DFT results

DFT (LDA) gives Cu10SnGe (space group C2/m) (at 6 GPa) a density of states within about 0.4 eV of the Fermi level of 0.269 states/eV per atom.
DFT (LDA) predicts that CuAgCoBr4 (space group I-4) (+3% uniaxial strain along [110]) has a net magnetic moment of 0.43 μB/atom.
DFT-PBEsol gives Cs₂SCl₄Br₂ (space group I4/mmm, tetragonal) a hole mass (harmonic mean over directions) of 2.070 m_e, a shear modulus (Hill average) of 6.63 GPa, a Young's modulus (Hill average) of 16.71 GPa, an elastic constant C11 of 22.70 GPa and an elastic constant C12 of 5.77 GPa.
rVV10 gives Pb₂TeBr₂ (space group R-3m, rhombohedral) a calculated smallest direct gap of 1.546 eV.
HSE06+D3(BJ) predicts that HfSn₃S₆Te₂ (space group P3m1, trigonal) has a density of states within about 0.4 eV of the Fermi level of 0.125 states/eV per atom.
DFT-PBEsol gives BaCa2La (space group P4/mmm) an elastic constant C13 of 15.10 GPa, an elastic constant C33 of 20.41 GPa, an elastic constant C44 of 18.43 GPa, a Poisson's ratio (Hill average) of 0.255, a longitudinal speed of sound in a polycrystal of 3.001 km/s and a transverse speed of sound in a polycrystal of 1.720 km/s.
DFT-r2SCAN gives In2Ga2BNP4 (space group Cm) a hole mass (harmonic mean over directions) of 0.221 m_e and an energy of mixing from Ga4BNP4 and In4BNP4 in the Cm structure of 39.45 meV/atom.
DFT-r2SCAN gives Ga4Al2AsSb5 (space group P3m1) (remark: without LO-TO splitting) a highest zone-center phonon frequency of 332 cm-1.
DFT-HSE06 gives Zn4O3S (space group I-42m) (at 8 GPa) a calculated smallest direct gap of 2.486 eV.
EAM (force field) predicts that TaW₂Mo (space group Pm, monoclinic) has a volume of 16.3 Å³/atom.
DFT-r2SCAN gives PdMn₈ (space group I4/mmm, tetragonal) (remark: doubtful: a missing or small moment may come from starting with too little spin, or none; without LO-TO splitting) a highest zone-center phonon frequency of 329 cm-1.
DFT (LDA) predicts that CaZrGeO₅ (space group P-1, triclinic) has a volume of 12.8 Å³/atom.
PET-OMat-S (machine-learned potential) gives TiPtSi (space group P-62m) an elastic constant C44 of 90.83 GPa, a Poisson's ratio (Hill average) of 0.314, a longitudinal speed of sound in a polycrystal of 5.368 km/s, a transverse speed of sound in a polycrystal of 2.795 km/s and an elastic Debye temperature of 377.2 K.
DFT-HSE06 predicts that CdCN₂ (space group R-3m, rhombohedral) (applied [0001]–[11-20] shear of +3%) has a calculated band gap of 3.57 eV.
DFT-r2SCAN gives Ta₂Al₅Co (space group Cmmm, orthorhombic) (remark: not the ground state) a net magnetic moment of 0.35 μB/atom.
r2SCAN+D3(BJ) predicts that KNa5H4F2 (space group Cm) has a mean electron effective mass of 0.57 m_e.
DFT-r2SCAN gives TaIrSi (space group F-43m, cubic) a mean electron effective mass of 0.26 m_e.
DFT-PBEsol gives NaLi2As (space group Fm-3m) a mean electron effective mass of 0.29 m_e.
GFN1-xTB (tight binding) predicts that InGa₃P₃As (space group Amm2, orthorhombic) (+1% strain applied along the [001] axis) (remark: without LO-TO splitting) has a highest zone-center phonon frequency of 336 cm-1.
DFT-PBEsol gives Y₅SbP₄ (space group Immm, orthorhombic) (applied [010]–[001] shear of +4.5%) a lowest optical phonon at the zone centre (negative if imaginary) of 71.43 cm⁻¹.
DFT-r2SCAN gives Rb₂Li₂TeSe (space group Imma, orthorhombic) a highest zone-centre vibration of the computed cell of 338.4 cm⁻¹ and an energy of mixing from RbLiTe and RbLiSe in the P4/nmm structure of 12.14 meV/atom.
DFT-r2SCAN gives Ca₂TaO₄ (space group I4/mmm, tetragonal) (at p = 2 GPa) a volume of 13.3 Å³/atom.
DFT (LDA) predicts that Zn₅S₄Te (space group Imm2, orthorhombic) has a hole mass (harmonic mean over directions) of 0.415 m_e.
DFT-HSE06 predicts that Au₂CdSiSe₃Te (space group Cm, monoclinic) has a formation energy of -0.28 eV/atom.